[PBE+U] orthorhombic intermetallic Gd3Rh3Zn8 (No. 71): length of lattice vector a = 4.229 Å, b = 9.468 Å, unit-cell parameter c = 12.76 Å